Calculated properties

* trigonal AcBeGeH (P3m1, #156), neutral H vacancy defect, 36-atom cell: DFT-r2SCAN mean radial displacement of the defect's first coordination shell (positive outward) 0.133 Å, greatest distance moved by any host atom 0.133 Å
* trigonal ZnMg5O6 (P-3m1, #164), neutral Mg vacancy defect (site 2 of 3), 48-atom cell: DFT-r2SCAN mean radial displacement of the defect's first coordination shell (positive outward) 0.110 Å, greatest distance moved by any host atom 0.110 Å
* tetragonal Cu2LaGeSi (I4mm, #107), neutral Cu on the Si site, 25-atom cell: DFT-r2SCAN mean radial displacement of the defect's first coordination shell (positive outward) 0.058 Å, greatest distance moved by any host atom 0.092 Å
* tetragonal CuPt2W (P4/mmm, #123), neutral W on the Cu site, 32-atom cell: DFT-r2SCAN mean radial displacement of the defect's first coordination shell (positive outward) -0.009 Å, greatest distance moved by any host atom 0.038 Å